Calculated properties

According to r²SCAN, Nb4W5 [I4/mmm] has a V/N of 16.7 Å3/atom. According to r²SCAN, the (331) facet of G-phase Mg6Ni16Ge7 (spin polarization neglected) has a specific surface energy of 1.68 J/m2. At the r²SCAN+U level, Fe4Ti2O9 [Cc] (transition: Néel) shows an energy cost of spin disorder of 46 meV per spin, a ratio of spin-disordered to spin-ordered local moment magnitude of 100 % and a pressure change ΔP induced by magnetic disorder of 0.6 GPa. According to r²SCAN+rVV10, the (11-22) facet of EuGe2-type calcium disilicide [P-3m1] has a specific surface energy of 0.89 J/m2. At the HSE06 level, tellurium(VI) oxide (TeO3) [R-3c] shows a formation energy from the elements of -0.78 eV/atom. Experiment gives TeO3 (R-3c) a formation enthalpy of -348 kJ/mol (298 K). At the HSE06 level, BaGa2Se4 [Cccm] shows a theoretical direct band gap of 2.98 eV, a crystal density of 4.75 g/cm3 and an E_hull (compound itself excluded from the hull) of -43 meV/atom. Experiment gives it a density of 4.78 g/cm³ (SrAl2Se4 type, directly measured density). At the r²SCAN level, Ta3C2O [C2/m] shows a V/N of 11.3 Å3/atom. According to r²SCAN, Sr6HfO8 [Fm-3m] has a net spin moment of 0.00 μB/atom.